DFT results

Calculations on Cs6AuCuO2 [P-6m2] with HSEsol yield a computed direct band gap of 2.434 eV. With PBEsol, we obtain for Pb2HfTiO6 [R3m] (remark: doubtful) a min. NN distance for Pb of 2.451 angstrom. Calculations on NaLiS2 [P63/mmc] ((0001) in-plane biaxial strain of +3%) with GW (G₀W₀@PBE) yield a computed direct band gap of 2.769 eV. With AM05, we obtain for Zr2HfSiO8 [Cmmm] an effective mass of electrons of 0.77 m₀.